First-principles data

Calculations on VTaSe4 in P-6m2 ((0001) biaxial strain, ε∥ = +1.6%, ε⊥ = 0) with r2SCAN meta-GGA yield a D(E) averaged from about 0.2 eV below to about 0.2 eV above EF of 0.497 states/eV per atom, a spin polarization around the Fermi energy of 19.42 % and a maximum local spin moment of 1.198 μ_B.

With DFT (PBE), we obtain for Fe2MnNi5 in Pmmm a D(E) averaged from about 0.2 eV below to about 0.2 eV above EF of 0.886 states/eV per atom, a spin polarization around the Fermi energy of -54.97 % and a maximum local spin moment of 3.158 μ_B.